Computed values

GaInNAs (P3m1), (11-20)-oriented surface, d_slab = 7.6 Å | DFT-PBE | specific surface energy 0.42 J/m²
rutile GeO₂ (P4₂/mnm), (100)-oriented surface, d_slab = 17.7 Å | rigid-ion Morse (force field) | specific surface energy 2.10 J/m²
GeSi₂C₂Sn (Cm), (010)-oriented surface, d_slab = 6.9 Å | DFT-r2SCAN | specific surface energy 1.34 J/m²
rock-salt ZrN, (110)-oriented surface, d_slab = 14.5 Å | SevenNet-l3i5 (machine-learned potential) | specific surface energy 2.25 J/m²
Fe₃Re (P6₃/mmc), (0001)-oriented surface, d_slab = 6.0 Å | DFT-r2SCAN (remark: doubtful) | specific surface energy 3.29 J/m²
Cu₂SrN₂ (P2/m), (110)-oriented surface, d_slab = 10.0 Å | DFT-PBEsol | specific surface energy 0.18 J/m²
CrAs (Pnma), (010)-oriented surface, d_slab = 3.6 Å | DFT-PBE | specific surface energy 0.73 J/m²
CdPbSSe (R3m), (11-20)-oriented surface, d_slab = 6.3 Å | BLYP (remark: doubtful: it includes the strain energy of another functional's geometry) | specific surface energy 0.22 J/m²